Simulation summary

We ran ωB97M-V/SMD//B3LYP-D4 on the aqueous cleavage of the Si-Si bond of SiF3-Si(SiH3)2GeH3 (a cluster model of SiGe) by OH⁻ (3 further explicit waters, etchant at 1 mol/L, associative path) (remark: this method missed its lab check) and found that its gas-phase electronic part of the Gibbs energy barrier at 25 °C is 52.7 kJ/mol, its continuum solvation part of the Gibbs energy barrier at 25 °C is -9.1 kJ/mol, its zero-point part of the Gibbs energy barrier at 25 °C is -1.2 kJ/mol, its thermal enthalpy part of the Gibbs energy barrier at 25 °C is -3.1 kJ/mol and its entropic (-TΔS) part of the Gibbs energy barrier at 25 °C is 7.0 kJ/mol.